First-principles data

Formula	Symmetry	Functional	Remark	Result
LiLaCoAl2	P4/mmm, No. 123	SevenNet-l3i5 (machine-learned potential)	-	elastic tensor component C44 26.08 GPa; polycrystalline Poisson's ratio ν (Hill average) 0.339; aggregate compressional wave velocity V_P 4.647 km/s; transverse acoustic velocity v_T in polycrystalline form 2.294 km/s; θ_D from elastic constants 287.4 K
Ru2ZnP	P4/mmm, No. 123	PET-MAD-S 1.6 (machine-learned potential)	-	elastic tensor component C44 96.02 GPa; polycrystalline Poisson's ratio ν (Hill average) 0.279; aggregate compressional wave velocity V_P 5.935 km/s; transverse acoustic velocity v_T in polycrystalline form 3.285 km/s; θ_D from elastic constants 467.9 K
SrLiAs	P63/mmc, No. 194	PET-OMat-S (machine-learned potential)	-	elastic tensor component C44 33.12 GPa; polycrystalline Poisson's ratio ν (Hill average) 0.181; aggregate compressional wave velocity V_P 4.580 km/s; transverse acoustic velocity v_T in polycrystalline form 2.858 km/s; θ_D from elastic constants 324.9 K
PbGe5	P63mc	PET-OMAD-S (machine-learned potential)	-	elastic tensor component C44 18.82 GPa; polycrystalline Poisson's ratio ν (Hill average) 0.307; aggregate compressional wave velocity V_P 3.685 km/s; transverse acoustic velocity v_T in polycrystalline form 1.944 km/s; θ_D from elastic constants 219.5 K
KNa2Ag3SbP	R3m, No. 160	PET-OMAD-S (machine-learned potential)	-	elastic tensor component C44 12.54 GPa; polycrystalline Poisson's ratio ν (Hill average) 0.305; aggregate compressional wave velocity V_P 3.130 km/s; transverse acoustic velocity v_T in polycrystalline form 1.659 km/s; θ_D from elastic constants 190.3 K
Sc2ZnSnO6	R3	MACE-MPA-0 (machine-learned potential)	-	elastic tensor component C44 53.05 GPa; polycrystalline Poisson's ratio ν (Hill average) 0.317; aggregate compressional wave velocity V_P 6.606 km/s; transverse acoustic velocity v_T in polycrystalline form 3.421 km/s; θ_D from elastic constants 497.7 K
Na2ZrF6	P-31m, No. 162	vdW-DF3-opt2	-	elastic tensor component C44 38.20 GPa; polycrystalline Poisson's ratio ν (Hill average) 0.277; aggregate compressional wave velocity V_P 4.891 km/s; transverse acoustic velocity v_T in polycrystalline form 2.715 km/s; θ_D from elastic constants 372.7 K
TaCu	P4/nmm, No. 129	EAM (force field)	doubtful: it relaxed to a cell whose proportions differ from the given one's by over 8%	elastic tensor component C44 70.42 GPa; polycrystalline Poisson's ratio ν (Hill average) 0.376
La4Ag3Zn	P4/mmm, No. 123	PET-OMAD-S (machine-learned potential)	-	elastic tensor component C44 20.53 GPa; polycrystalline Poisson's ratio ν (Hill average) 0.398; aggregate compressional wave velocity V_P 2.980 km/s; transverse acoustic velocity v_T in polycrystalline form 1.229 km/s; θ_D from elastic constants 139.6 K
ScBiSe	I4/mmm, No. 139	DFT (PBEsol)	-	elastic tensor component C44 14.09 GPa; polycrystalline Poisson's ratio ν (Hill average) 0.325; aggregate compressional wave velocity V_P 3.704 km/s; transverse acoustic velocity v_T in polycrystalline form 1.887 km/s; θ_D from elastic constants 217.5 K
Sn3Si5	I-42m, No. 121	SevenNet-0 (machine-learned potential)	-	elastic tensor component C44 26.05 GPa; polycrystalline Poisson's ratio ν (Hill average) 0.338; empirical-model Hv 3.310 GPa; aggregate compressional wave velocity V_P 4.689 km/s; transverse acoustic velocity v_T in polycrystalline form 2.322 km/s; θ_D from elastic constants 264.1 K
MgInAlO4	R3m	MACE-MPA-0 (machine-learned potential)	-	elastic tensor component C44 72.91 GPa; polycrystalline Poisson's ratio ν (Hill average) 0.311; aggregate compressional wave velocity V_P 7.163 km/s; transverse acoustic velocity v_T in polycrystalline form 3.752 km/s; θ_D from elastic constants 553.0 K
LiSr2NTe	P4/mmm	PET-OMAD-S (machine-learned potential)	-	elastic tensor component C44 41.01 GPa; polycrystalline Poisson's ratio ν (Hill average) 0.196; aggregate compressional wave velocity V_P 4.589 km/s; transverse acoustic velocity v_T in polycrystalline form 2.821 km/s; θ_D from elastic constants 326.4 K
ZnHg5S2Te4	P3m1	Stillinger-Weber (force field)	-	elastic tensor component C44 15.41 GPa; polycrystalline Poisson's ratio ν (Hill average) 0.350; aggregate compressional wave velocity V_P 3.056 km/s; transverse acoustic velocity v_T in polycrystalline form 1.467 km/s; θ_D from elastic constants 158.7 K
InGa3P3Bi	R3m, No. 160	PET-OMAD-S (machine-learned potential)	-	elastic tensor component C44 24.51 GPa; polycrystalline Poisson's ratio ν (Hill average) 0.310; aggregate compressional wave velocity V_P 4.232 km/s; transverse acoustic velocity v_T in polycrystalline form 2.221 km/s; θ_D from elastic constants 256.4 K
TaAuAl	P63/mmc, No. 194	SevenNet-l3i5 (machine-learned potential)	-	elastic tensor component C44 47.00 GPa; polycrystalline Poisson's ratio ν (Hill average) 0.404; aggregate compressional wave velocity V_P 4.205 km/s; transverse acoustic velocity v_T in polycrystalline form 1.688 km/s; θ_D from elastic constants 222.2 K
Nb5TaIr2	P-4m2, No. 115	SevenNet-l3i5 (machine-learned potential)	-	elastic tensor component C44 38.40 GPa; polycrystalline Poisson's ratio ν (Hill average) 0.411; aggregate compressional wave velocity V_P 4.848 km/s; transverse acoustic velocity v_T in polycrystalline form 1.886 km/s; θ_D from elastic constants 245.6 K
Hg5SeTe4	R3m, No. 160	DFT (PBEsol)	-	elastic tensor component C44 12.07 GPa; polycrystalline Poisson's ratio ν (Hill average) 0.356; aggregate compressional wave velocity V_P 2.789 km/s; transverse acoustic velocity v_T in polycrystalline form 1.320 km/s; θ_D from elastic constants 137.4 K
Zr2NbAuN	P4/mmm, No. 123	MACE-MPA-0 (machine-learned potential)	-	elastic tensor component C44 55.82 GPa; polycrystalline Poisson's ratio ν (Hill average) 0.326; aggregate compressional wave velocity V_P 5.065 km/s; transverse acoustic velocity v_T in polycrystalline form 2.575 km/s; θ_D from elastic constants 335.9 K
CdInPTe	R3m	DFT (PBEsol)	-	elastic tensor component C44 17.04 GPa; polycrystalline Poisson's ratio ν (Hill average) 0.324; aggregate compressional wave velocity V_P 3.800 km/s; transverse acoustic velocity v_T in polycrystalline form 1.939 km/s; θ_D from elastic constants 209.5 K
Zr2WTa3	R-3m, No. 166	PET-OMat-S (machine-learned potential)	-	elastic tensor component C44 40.07 GPa; polycrystalline Poisson's ratio ν (Hill average) 0.373; aggregate compressional wave velocity V_P 4.077 km/s; transverse acoustic velocity v_T in polycrystalline form 1.833 km/s; θ_D from elastic constants 226.7 K
Mg3CdSe2Te2	R3m, No. 160	PET-MAD-S 1.6 (machine-learned potential)	-	elastic tensor component C44 13.30 GPa; polycrystalline Poisson's ratio ν (Hill average) 0.333; aggregate compressional wave velocity V_P 3.875 km/s; transverse acoustic velocity v_T in polycrystalline form 1.938 km/s; θ_D from elastic constants 207.3 K
Ba3InN3	P63/m, No. 176	PET-OMat-S+D3(BJ) (machine-learned potential)	-	elastic tensor component C44 27.05 GPa; polycrystalline Poisson's ratio ν (Hill average) 0.266; aggregate compressional wave velocity V_P 4.052 km/s; transverse acoustic velocity v_T in polycrystalline form 2.287 km/s; θ_D from elastic constants 262.0 K
MoNi2Al3	P4/mmm, No. 123	PET-OMat-S (machine-learned potential)	-	elastic tensor component C44 118.1 GPa; polycrystalline Poisson's ratio ν (Hill average) 0.323; aggregate compressional wave velocity V_P 6.457 km/s; transverse acoustic velocity v_T in polycrystalline form 3.303 km/s; θ_D from elastic constants 467.5 K
CdHgZn2Se4	R3m, No. 160	SevenNet-0 (machine-learned potential)	-	elastic tensor component C44 12.23 GPa; polycrystalline Poisson's ratio ν (Hill average) 0.363; aggregate compressional wave velocity V_P 3.387 km/s; transverse acoustic velocity v_T in polycrystalline form 1.572 km/s; θ_D from elastic constants 176.0 K
Ti3HfCN3	P4/mmm, No. 123	SevenNet-l3i5 (machine-learned potential)	-	elastic tensor component C44 133.3 GPa; polycrystalline Poisson's ratio ν (Hill average) 0.260; aggregate compressional wave velocity V_P 7.906 km/s; transverse acoustic velocity v_T in polycrystalline form 4.500 km/s; θ_D from elastic constants 682.8 K
CaPdGa2Si	I4mm	PET-OMat-S (machine-learned potential)	-	elastic tensor component C44 34.84 GPa; polycrystalline Poisson's ratio ν (Hill average) 0.323; aggregate compressional wave velocity V_P 4.548 km/s; transverse acoustic velocity v_T in polycrystalline form 2.325 km/s; θ_D from elastic constants 290.0 K
TiTa5C6	P-3m1, No. 164	PET-OMat-S (machine-learned potential)	-	elastic tensor component C44 209.7 GPa; polycrystalline Poisson's ratio ν (Hill average) 0.253; aggregate compressional wave velocity V_P 6.516 km/s; transverse acoustic velocity v_T in polycrystalline form 3.748 km/s; θ_D from elastic constants 555.9 K
SrAg2Cu	R3m, No. 160	MACE-MPA-0 (machine-learned potential)	-	elastic tensor component C44 14.03 GPa; polycrystalline Poisson's ratio ν (Hill average) 0.320; aggregate compressional wave velocity V_P 3.077 km/s; transverse acoustic velocity v_T in polycrystalline form 1.582 km/s; θ_D from elastic constants 182.6 K
Ta8SiC3	P-3m1, No. 164	SevenNet-l3i5 (machine-learned potential)	-	elastic tensor component C44 82.56 GPa; highest Γ-point phonon frequency of the simulation cell 634.6 cm⁻¹; polycrystalline Poisson's ratio ν (Hill average) 0.350; aggregate compressional wave velocity V_P 4.628 km/s; transverse acoustic velocity v_T in polycrystalline form 2.225 km/s; θ_D from elastic constants 301.9 K
NbB3	R-3m, No. 166	MACE-MPA-0 (machine-learned potential)	-	elastic tensor component C44 185.4 GPa; polycrystalline Poisson's ratio ν (Hill average) 0.193; aggregate compressional wave velocity V_P 9.028 km/s; transverse acoustic velocity v_T in polycrystalline form 5.569 km/s; θ_D from elastic constants 850.5 K
VRu3	Pm-3m, No. 221	DFT (PBEsol)	-	elastic tensor component C44 200.9 GPa; isotropically averaged Drude plasma energy 7.898 eV; (ρλ)_avg over directions 4.569 10⁻¹⁶ Ω m²; polycrystalline Poisson's ratio ν (Hill average) 0.279; aggregate compressional wave velocity V_P 6.832 km/s; transverse acoustic velocity v_T in polycrystalline form 3.782 km/s